DFT results

Q: What does DD-r2SCANH give for Cd5ZnS6 (space group P31m)?
A: The calculated widest gap near the Fermi level is 2.734 eV and the calculated gap between filled and empty levels is 2.734 eV.

Q: What does sX-LDA give for a neutral arsenic vacancy (site 3 of 6) in monoclinic GaAl6As6Sb (space group Cm) (42-site supercell)?
A: The calculated widest gap near the Fermi level is 0.321 eV, the net spin moment of the cell is 1 μB and the largest spin moment on one atom is 0.058 μB.

Q: What does r2SCANh give for In3Ga5P2As6 (space group Cm)?
A: The calculated widest gap near the Fermi level is 0.822 eV and the calculated gap between filled and empty levels is 0.822 eV.

Task: estimate the HISS result for selenium substituting for sulfur in tetragonal GeS2 (space group I-42d) (1 in every 32 substituted).
Answer: calculated widest gap near the Fermi level 4.161 eV and calculated gap between filled and empty levels 4.161 eV
In experiments on undoped GeS2 (amorphous), the optical gap is 3.2 eV (298 K, approximate).

Q: What does DFT-HSE06 give for silicon substituting for gallium in tetragonal sodium gallium telluride NaGaTe2 (space group I-42d) (1 in every 8 substituted)?
A: The calculated widest gap near the Fermi level is 1.361 eV, the calculated gap between filled and empty levels is 0.450 eV, the net spin moment of the cell is 1 μB and the largest spin moment on one atom is 0.144 μB.

Q: What does HISS give for JBW-type SiO2?
A: The calculated widest gap near the Fermi level is 8.146 eV and the calculated gap between filled and empty levels is 8.146 eV.
When SiO2 (phase not stated) is measured, the band gap is 9.0 eV (indirect).

Task: estimate the DFT (LDA) result for a neutral gallium vacancy in trigonal indium gallium aluminum arsenide InGaAl4As6 (space group P3m1) (48-site supercell) (remark: doubtful: the moment doesn't fit the electron count, so bands are partly filled on this k-mesh).
Answer: calculated widest gap near the Fermi level 0.622 eV and calculated gap between filled and empty levels 0.000 eV

Task: estimate the MS-PBEl result for a neutral oxygen vacancy in cubic magnesium zirconium oxide Mg2ZrO4 (space group Fd-3m) (28-site supercell).
Answer: calculated widest gap near the Fermi level 2.599 eV and calculated gap between filled and empty levels 1.961 eV

Q: What does WC give for chlorine substituting for oxygen (next to 3 Lu) in hexagonal yttrium lutetium scandium oxide Y2LuScO6 (space group P-6m2) (1 in every 18 substituted) (remark: doubtful)?
A: The calculated widest gap near the Fermi level is 2.692 eV.

Task: estimate the DFT-HSE06 result for titanium substituting for yttrium in monoclinic ordered YSc0.5Al0.5N2 (space group C2/m) (1 in every 8 substituted).
Answer: calculated widest gap near the Fermi level 1.315 eV and calculated gap between filled and empty levels 0.000 eV

Task: estimate the DFT-HSE06 result for arsenic substituting for sulfur in a sheet of HfSn2S2Se4 (1 in every 6 substituted).
Answer: calculated widest gap near the Fermi level 0.971 eV and calculated gap between filled and empty levels 0.000 eV

Q: What does DFT-HSE06 give for zirconium substituting for gadolinium in hexagonal gadolinium copper oxide GdCuO2 (space group P6_3/mmc) (1 in every 8 substituted) (remark: doubtful: the run may have ended in a false, metastable or unconverged electronic or spin state)?
A: The calculated widest gap near the Fermi level is 3.201 eV, the calculated gap between filled and empty levels is 0.000 eV and the net spin moment of the cell is 49.5 μB.